First-principles data

| crystal | system | method | remark | result |
|---|---|---|---|---|
| the gas-phase reaction Fe(iPr-amd)2 → Fe(iPr-amd) + iPr-amd | iPr-amd: N,N'-diisopropylacetamidinato | a collision-limit estimate on PBE0-D3(BJ) | not checked against measurements; a ground state's spin is unsure | upper limit of log10 k∞ (k∞ in s⁻¹) at 200 °C -23.6; upper limit of log10 k∞ (k∞ in s⁻¹) at 300 °C -15.7; upper limit of log10 k∞ (k∞ in s⁻¹) at 400 °C -10.2 |
| gas-phase reaction B(NEt2)3 + H2O → B(NEt2)2(OH) + HNEt2 | - | PBE0-D3(BJ) | - | modulus of the imaginary harmonic frequency of the transition structure 1284 1/cm; r‡(O···H), breaking 1.214 angstrom; r‡(B···N), breaking 1.603 angstrom; TS N-H bond distance (bond being made) 1.287 angstrom; TS B-O bond distance (bond being made) 1.800 angstrom |
| amorphous TiO₂ film surface with an areal OH density of 4.1/nm² | HfCl4 adsorbed on a full inhibitor layer of (dimethylamino)trimethylsilane (bound by SiMe3(NMe2) + H* → SiC3H9* + C2H7N; 3.4 per nm²), 1.46 nm² cell, gas at 10 Pa | transition-state theory on r2SCAN+rVV10 | not checked against measurements; it binds more strongly between the inhibitors; one patch of a glass that a learned potential made; rates may be too high at low temperature; with estimated vibrations | lg θ_eq for molecular adsorption at 250 °C, with no reactions considered -9.2 |
| rock salt GaN with Ca on 4.17% of the cation sites and Hf on 4.17% of the cation sites | stress-free, one quasi-random Ga44Ca2Hf2N48 cell | r2SCAN+rVV10 | not checked against measurements | lattice parameter a 4.259 angstrom |